Simulation summary

r2SCAN predicts that Al<sub>5</sub>P<sub>3</sub>Sb<sub>2</sub> [R3m] has a directional harmonic mean hole mass ⟨1/m<sub>h</sub>*⟩⁻¹ of 0.266 m0.
PBEsol predicts that ZrSi<sub>5</sub>N<sub>8</sub> [Pm] has a directional harmonic mean hole mass ⟨1/m<sub>h</sub>*⟩⁻¹ of 1.213 m0.
PBEsol gives ScAlIn2O6 [R3] (-4.5% uniaxial strain along [0001], other dimensions held) (remark: doubtful) a directional harmonic mean hole mass ⟨1/m<sub>h</sub>*⟩⁻¹ of 3.020 m0.
PBE+D3(BJ) predicts that CdI2-type HfS<sub>2</sub> (-1% axial strain in the [1-100] direction) has a directional harmonic mean hole mass ⟨1/m<sub>h</sub>*⟩⁻¹ of 0.665 m0, an energy relative to the unstrained structure of 1.008 meV per atom and an axial stress under uniaxial loading (tensile positive) of -1.413 GPa.
r2SCAN+D3(BJ) predicts that Sn<sub>2</sub>SrCaO<sub>6</sub> [Amm2] (remark: doubtful) has a directional harmonic mean hole mass ⟨1/m<sub>h</sub>*⟩⁻¹ of 1.397 m0.
AM05 predicts that Mg3ZnSe4 [P-43m] has a directional harmonic mean hole mass ⟨1/m<sub>h</sub>*⟩⁻¹ of 0.432 m0, a VRH shear modulus G of 18.32 GPa, a Young's modulus E in the Hill approximation of 49.09 GPa, a C11 of 65.77 GPa and a C12 of 43.67 GPa.
PBE gives AgInMo2O8 [I-4] (at 15 GPa) (remark: doubtful) a directional harmonic mean hole mass ⟨1/m<sub>h</sub>*⟩⁻¹ of 6.016 m0.
rVV10 gives MoW<sub>3</sub>Se<sub>8</sub> [P-6m2] a directional harmonic mean hole mass ⟨1/m<sub>h</sub>*⟩⁻¹ of 0.961 m0, a VRH shear modulus G of 33.08 GPa, a Young's modulus E in the Hill approximation of 81.59 GPa, a C11 of 172.2 GPa and a C12 of 38.79 GPa.